When fluorine trapped by the carbon vacancy in HfC (hafnium monocarbide) (space group Fm-3m) (F next to 6 Hf) is calculated with PBEsol on rescaled r2SCAN geometries (remark: not checked against measurements), the binding energy of interstitial F to the vacancy (positive if they attract, without zero-point energy) is 4.53 eV and the binding energy of interstitial F to the vacancy (positive if they attract, with zero-point energy from r2SCAN) is 4.54 eV.
We ran r2SCAN+rVV10 on rescaled r2SCAN geometries on fluorine trapped by the nitrogen vacancy in Ta4N5 (space group I4/m) (the lowest of the inequivalent N sites, F next to 4 Ta and 12 N) (remark: not checked against measurements; includes the vacancy's move to another kind of site) and found that its binding energy of interstitial F to the vacancy (positive if they attract, without zero-point energy) is 3.00 eV and its binding energy of interstitial F to the vacancy (positive if they attract, with zero-point energy from r2SCAN) is 3.03 eV.
When fluorine trapped by the boron vacancy in TaB2 (tantalum diboride) (space group P6/mmm) (F next to 1 B) is calculated with PBEsol on rescaled r2SCAN geometries (remark: not checked against measurements; the real crystal is probably full of vacancies, unlike this ideal one), the binding energy of interstitial F to the vacancy (positive if they attract, without zero-point energy) is 1.89 eV and the binding energy of interstitial F to the vacancy (positive if they attract, with zero-point energy from r2SCAN) is 1.89 eV.